Calculated properties

AuAlSeTe (I212121) by DFT-r2SCAN -> lowest optical phonon at the zone centre (negative if imaginary) -35.85 cm⁻¹
Cu₂ZnSiS₄ (copper zinc silicon sulfide) (Pc), -1.2% biaxial strain parallel to (100) by DFT-PBEsol -> lowest optical phonon at the zone centre (negative if imaginary) 66.36 cm⁻¹, mean electronic relative permittivity 7.780, long-wavelength refractive index (mean over directions) 2.789
Zr₂Co₂Au (Immm) by DFT-HSE06 (remark: doubtful: it relaxed to a cell whose proportions differ from the given one's by over 8%) -> lowest optical phonon at the zone centre (negative if imaginary) -317.1 cm⁻¹
AsNO (Cc) by DFT-PBEsol -> lowest optical phonon at the zone centre (negative if imaginary) 173.3 cm⁻¹, mean lattice thermal conductivity at 300 K 22.92 W/(m K), mean lattice thermal conductivity at 300 K with a single isotope of each element 22.93 W/(m K)
ZnTe (zinc telluride) (P6₄22), [0001] axis strained uniaxially by +2.25% by DFT-HSE06 -> lowest optical phonon at the zone centre (negative if imaginary) 50.26 cm⁻¹
SnGeSi₄ (P3m1) by PET-OMat-S (machine-learned potential) -> lowest optical phonon at the zone centre (negative if imaginary) 58.40 cm⁻¹, mean lattice thermal conductivity at 300 K 37.75 W/(m K), lattice thermal conductivity across the c axis at 300 K 43.98 W/(m K), lattice thermal conductivity along the c axis at 300 K 25.30 W/(m K), mean lattice thermal conductivity at 300 K with a single isotope of each element 43.45 W/(m K)
HfMnRuRh (F-43m) by PET-OMat-S (machine-learned potential) -> lowest optical phonon at the zone centre (negative if imaginary) 152.8 cm⁻¹
TiPt₃ (I4/mmm) by DFT-r2SCAN -> lowest optical phonon at the zone centre (negative if imaginary) 101.4 cm⁻¹
Ge₇C (Pmm2) by GFN1-xTB (tight binding) -> lowest optical phonon at the zone centre (negative if imaginary) -51.61 cm⁻¹
In₃AlSb₃As (Cm) by DFT-r2SCAN -> lowest optical phonon at the zone centre (negative if imaginary) 48.65 cm⁻¹
Mg₂Zn₂S₃Se (Pm), [010] axis strained uniaxially by -1.6% by DFT-r2SCAN -> lowest optical phonon at the zone centre (negative if imaginary) 65.86 cm⁻¹, mean electronic relative permittivity 4.703, long-wavelength refractive index (mean over directions) 2.169
V₄CoAg (P4/mmm), in the Ti₄CoAg lattice by DFT-PBEsol -> lowest optical phonon at the zone centre (negative if imaginary) -122.3 cm⁻¹